First-principles data

Within r2SCAN meta-GGA, Ti3Tl2B4 (titanium thallium boride) (space group R-3m) is found to have a cell volume per atom of 12.8 Å³ per atom.
Within r2SCAN+rVV10, a (0001)-oriented surface of BiTaMo2O11 (bismuth tantalum molybdenum oxide) (space group R3) is found to have a specific surface energy of 0.20 J/m^2.